Compound & System & Theory & Remark & Quadrupole coupling C_Q of ¹¹⁵In [MHz] \\
\hline
In$_{2}$O$_{3}$ with an amorphous structure & In atom (bonded to 6 O at 2.05 to 2.43 Å), sample 7, generated by quenching, no defect introduced & LAK on r2SCAN geometries & such values missed their lab check, which had only other elements; a learned potential made the glass & -311 \\
amorphous In-Ga oxide (In:Ga = 2:1) & In atom (bonded to 6 O; 2.58 Å from the defect) at interstitial H (charge -1; as a hydroxyl; nearest metals Ga at 2.4 Å, In at 2.5 Å, In at 2.6 Å, In at 2.6 Å and In at 2.9 Å) & HSE06 on r2SCAN geometries & such values missed their lab check, which had only other elements; a learned potential made the glass; it may ionize in a larger cell; metals trap two of the electrons, and in HSE06 such forms are almost never as stable as charge +1 & 134 \\
non-crystalline In-Zn oxide of metal composition In:Zn = 5:1 & In atom (bonded to 5 O; 2.80 Å from the defect) at interstitial H (charge -1; as a hydroxyl; nearest metals In at 2.6 Å, In at 2.8 Å, In at 2.8 Å, In at 2.8 Å and In at 2.8 Å) & LAK on r2SCAN geometries & such values missed their lab check, which had only other elements; a learned potential made the glass; it may ionize in a larger cell; metals trap two of the electrons, and in HSE06 such forms are almost never as stable as charge +1; includes a lasting rearrangement of the glass & -246 \\